First-principles data

Zr4S7Se (space group Cm, monoclinic), 2D sheet, 1 ML; rVV10; energy of cleavage: 0.38 J m⁻²
InGaSe2 (space group Pmma, orthorhombic), 2D sheet, 2L; r2SCAN+D3(BJ); energy of cleavage: 0.26 J m⁻²
indium(II) telluride (space group R-3m, rhombohedral), 2D sheet, 1 ML; r2SCAN+D3(BJ); energy of cleavage: 0.24 J m⁻²
CaS2O6 (space group R3), sheet, 1 layer; SevenNet-l3i5+D3(BJ) (machine-learned potential); energy of cleavage: 0.16 J m⁻²
Sn2InSbSe5 (space group Cmc2_1, orthorhombic), 2D sheet, 2L; rVV10; energy of cleavage: 0.92 J m⁻²
nickel diselenide (space group P-3m1, trigonal), 2D sheet, 2L; DFT-LDA; energy of cleavage: 0.67 J m⁻²
InGa3TeSe3 (space group Cm, monoclinic), 2D sheet, 1 ML; r2SCAN+D4; energy of cleavage: 0.21 J m⁻²
CaOCl (space group C2/m, monoclinic), 2D sheet, 1 ML; vdW-DF-C09; energy of cleavage: 0.34 J m⁻²
platinum(IV) selenide (space group R-3m, rhombohedral), 2D sheet, 1 ML; rVV10; energy of cleavage: 0.46 J m⁻²
Ti2SbTe2 (space group R-3m, rhombohedral), 2D sheet, 1 ML; rVV10; energy of cleavage: 0.50 J m⁻²
HfSHBr (space group R3m, rhombohedral), 2D sheet, 2L; HSE06+D3; energy of cleavage: 0.42 J m⁻²
Sb2STe2 (space group P2/m, monoclinic), 2D sheet, 2L; PET-OMAD-S+D3(BJ) (machine-learned potential); energy of cleavage: 0.72 J m⁻²
HfZr3Se8 (space group R-3m), sheet, 1 layer; HSE06+D3; energy of cleavage: 0.22 J m⁻²
Sb2Te5 (space group C2/m), sheet, 3 layers; rVV10; energy of cleavage: 0.42 J m⁻²
LuHCl (space group R-3m, rhombohedral), 2D sheet, 1 ML; optPBE-vdW; energy of cleavage: 0.28 J m⁻²
YInI6 (space group C2, monoclinic), 2D sheet, 2L; PET-OMAD-S+D3(BJ) (machine-learned potential); energy of cleavage: 0.35 J m⁻²